First-principles data

At the DFT (PBEsol) level, a (001)-oriented slab of AuBiTe (about 10 Å thick (on the ordered crystal's own axes), with As for the outermost Bi) shows a DOS within ~0.2 eV of E_F of 0.435 states/eV per atom.
According to r2SCAN+rVV10, MnPt3Cu(001) surface [Cmcm] (5.8 Å film) (remark: not the ground state) has a DOS within ~0.2 eV of E_F of 0.734 states/eV per atom, an electron spin polarization in an energy window around E_F of 10.52 % and a maximum atom-resolved spin moment of 4.356 μ_B.
At the optB88-vdW level, HfNb2MoC4(010) surface [C2/m] (7.9 Å film) shows a DOS within ~0.2 eV of E_F of 0.529 states/eV per atom.
According to DFT-LDA, IrCoGe2(110) surface [P4/mmm] (6.2 Å film) has a DOS within ~0.2 eV of E_F of 0.987 states/eV per atom, an electron spin polarization in an energy window around E_F of -9.29 % and a maximum atom-resolved spin moment of 0.250 μ_B.
At the r2SCAN+D3(BJ) level, NbMo8(110) surface [I4/mmm] (6.7 Å film) shows a DOS within ~0.2 eV of E_F of 0.956 states/eV per atom.
At the DFT (PBEsol) level, the (001) surface of CV2 [Pbcn] (10.0 Å film) shows a DOS within ~0.2 eV of E_F of 0.534 states/eV per atom.
According to DFT (PBEsol), Mg3Ag3Zn2(100) surface [Immm] (5.0 Å film) has a DOS within ~0.2 eV of E_F of 0.453 states/eV per atom.
According to GAM, La4Zn2O(001) surface [I4/mmm] (21.8 Å film) has a DOS within ~0.2 eV of E_F of 1.125 states/eV per atom.
At the DFT (PBEsol) level, the (100) surface of Sr2Ga3 [Fdd2] (10.4 Å film) shows a DOS within ~0.2 eV of E_F of 0.557 states/eV per atom.
At the HISS level, W5Mo3 [R32] (remark: doubtful) shows a DOS within ~0.2 eV of E_F of 0.279 states/eV per atom.
According to r2SCAN+SOC, Mo2ReSSe5 [Cm] has a DOS within ~0.2 eV of E_F of 0.525 states/eV per atom.
According to DFT (r2SCAN), the (100) surface of BaMnIrAs2 [I-4m2] (7.9 Å film) (remark: not the ground state) has a DOS within ~0.2 eV of E_F of 0.396 states/eV per atom and a maximum atom-resolved spin moment of 3.749 μ_B.